DFT results

[MS0] K3Na2Br5 (space group I4/mmm), on the lattice of K3In2Br5: electron band mass = 0.42 m_e
[PET-OMat-S (machine-learned potential)] Pb2SSnTe2 (space group #12), C2/m order: compression modulus = 42 GPa
[r²SCAN+rVV10] C5H5NO3S (space group #14), at 2 GPa (remark: doubtful): directionally averaged hole effective mass (harmonic mean) = 7.473 m_e
[HSE06] Al2As2In3P3 (space group #160): cell length a = 4.106 Å, cell length c = 50.41 Å, ρ_calc = 4.339 g/cm³, mean distance to the closest neighbouring atom = 2.483 Å, shortest As–neighbor distance in the first coordination shell = 2.462 Å, d_max from As to its first coordination shell = 2.625 Å
[PBEsol] BaO3Ti (space group #156): calculated smallest direct gap = 2.122 eV; vs lab value: BaO3Ti (P4mm): smallest direct gap 3.05 eV (298 K, optical absorption)
[PET-OMAD-S (machine-learned potential)] GeSi11 (space group #157): E_f = 0.00 eV/atom
[HSE06] orthorhombic InO4V, +3% biaxial strain in the (001) plane, other dimensions held: mean distance to the closest neighbouring atom = 1.780 Å, shortest In–neighbor distance in the first coordination shell = 2.162 Å, d_max from In to its first coordination shell = 2.223 Å
[r²SCAN+D4+SOC] C14H9I (space group #62), at 3 GPa (remark: doubtful): directionally averaged hole effective mass (harmonic mean) = 2.185 m_e